According to DFT (PBEsol), the Mo-Co-Rh-Cu compound Mo2CoRh3Cu2 (C222) (remark: doubtful: it relaxed to a cell whose proportions differ from the given one's by over 8%) has a density of states within about 0.4 eV of the Fermi level of 0.695 states/eV per atom, a shear modulus (Hill average) of 107.8 GPa, a Young's modulus (Hill average) of 285.3 GPa, a highest zone-centre vibration of the computed cell of 262.0 cm⁻¹, an energy of mixing from MoRh2Cu and MoCo2Cu in the I4/mmm structure of 17.32 meV/atom and a Poisson's ratio (Hill average) of 0.323.
At the BLYP level, a neutral Mo vacancy defect (Vac_Mo) in ordered Mg0.5Zn0.5MoN2 (P-3m1) (periodic cell with 32 atoms) (remark: doubtful: the moment doesn't fit the electron count, so bands are partly filled on this k-mesh) shows a calculated gap between filled and empty levels of 0.000 eV.
At the DFT (r2SCAN) level, the (11-20) face of ordered Na0.5Li0.5TaS2 (P-3m1) (d_slab = 8.3 Å) shows a mean distance to the nearest neighbour of 2.474 Å, a distance between the film's outermost nuclei of 7.494 Å and a shortest distance between two atoms of 2.343 Å.
According to hybrid DFT (HSE06), Cd on the Bi site (Cd_Bi) in Sc4C2Bi (R-3m) (1 of 4 replaced) has a substitution energy of 0.6 eV.